Calculated properties

compound, symmetry, system, functional, result
HgTeSe2, C2/m, -, "AMSET without the carriers' screening of phonons (r2SCAN's bands fitted to HSE06's, with spin-orbit coupling)", "μ_e (AMSET, 300 K) 98 cm²/(V s); maximum n-type power factor at 300 K (AMSET) 15.3 μW/(cm K²); AMSET thermopower at n = 10¹⁹ cm⁻³ and T = 300 K -260 μV K⁻¹; zT_max (n-type, 300 K, assumed κ_lat) 0.33; AMSET-calculated n-type mobility at 300 K along the axis with the second-highest mobility 88 cm²/(V s); inverse electron lifetime due to polar phonons in the impurity-free crystal at 300 K 70.7 per ps"
InTe, P63/mmc, "temperature: 300, bands: hse06, carriers: electrons, doping: 19", "AMSET without the carriers' screening of phonons (r2SCAN's bands fitted to HSE06's, with spin-orbit coupling)", "μ_e (AMSET, 300 K) 223 cm²/(V s); AMSET-calculated n-type mobility at 300 K along the axis with the second-highest mobility 203 cm²/(V s); ratio of POP to total scattering rate for electrons in the pristine crystal at T = 300 K 96 %; inverse electron lifetime due to polar phonons in the impurity-free crystal at 300 K 27.5 per ps; μ_e (n = 10¹⁹ cm⁻³, 300 K, AMSET) 136 cm²/(V s); electron conductivity σ_n at 300 K (10¹⁹ electrons/cm³, AMSET) 218 S/cm"